Formula	Symmetry	Case	Theory	Remark	Directional harmonic mean hole mass ⟨1/m<sub>h</sub>*⟩⁻¹ [m0]
Cs<sub>2</sub>H<sub>2</sub>Te	C2/c	-	r²SCAN+rVV10	doubtful	2.401
carbon diselenide (CSe<sub>2</sub>)	P4<sub>2</sub>/mnm	pressurized to 1.5 GPa	HSE06+D3(BJ)	doubtful	0.617